DFT results

We ran r2SCAN ΔSCF on r2SCAN+rVV10 geometries on a surface Ti atom (bonded to 5 N, and to F of the adsorbate; 0.1 Å below the adsorbate-free surface's top heavy atom; one of 4 alike) beside intact adsorbed TaF5 on bare, unpassivated (100) TiN (adsorbed at an areal density of 0.86/nm²) (remark: its lab check passed, but had no case like this) and found that its EB(Ti 2p3/2) − EB(substrate Ti 2p3/2) is 0.11 eV, its initial-state component of the Ti 2p3/2 binding energy shift with respect to the substrate line is 0.20 eV and its final-state contribution to the Ti 2p3/2 core-level shift relative to the substrate peak is -0.09 eV.
When a surface Ti atom (bonded to 6 O; 1.5 Å below the adsorbate-free surface's top heavy atom) beside intact adsorbed MoF6 on hydroxylated anatase TiO₂(001) slab with 4.7 terminally bound OH per nm² of surface (adsorbed at an areal density of 0.78/nm²) is calculated with PBEsol ΔSCF on r2SCAN+rVV10 geometries (remark: its lab check passed, but had no case like this; the real surface's full reconstruction is left out; at best metastable, as a reacted form is lower; less sure for a transition metal in a compound), the EB(Ti 2p3/2) − EB(substrate Ti 2p3/2) is -0.01 eV.